Computed values

Formula  Space group  Method  Shear modulus (VRH average) [GPa]  VRH-averaged elastic modulus E [GPa]  VRH Poisson's ratio  Isotropic aggregate VP [km/s]  S-wave velocity of the polycrystalline material [km/s]  Elastic-constant Debye temperature TD [K]
Ba5BiPO2  Cm  SevenNet-0+D3(BJ) (machine-learned potential)  15.83  41.14  0.299  3.195  1.710  177.9